First-principles data

Calculations on a Zn atom (bonded to 4 O at 1.94 to 2.11 Å) in amorphous InGaZnO4 of low density (4.75 g/cm³) (defect-free, quenched sample 6) with r2SCAN (remark: such values missed their lab check; a learned potential made the glass; the sign means little, as η is near 1) yield a quadrupole coupling C_Q of ⁶⁷Zn of -21.5 MHz and a field-gradient asymmetry η of 0.92.